Q: What does ωB97X-D3(BJ) give for the vapor-phase ligand metathesis of TaH3Cl2 with BH3 giving TaH4Cl and BH2Cl?
A: The reacting Ta-Cl bond length in reactant 1 is 2.26 Å, the Ta–Cl Mayer bond order in the first reactant (reacting bond) is 1.21, the Ta partial charge in the first reactant (Hirshfeld scheme) is 0.52 e, the d(B–H) of the reacting bond in the second reactant is 1.20 Å, the Mayer's bond order for the reacting boron-hydrogen bond in the second-listed reactant is 0.98 and the Hirshfeld charge on B in the second reactant is 0.18 e.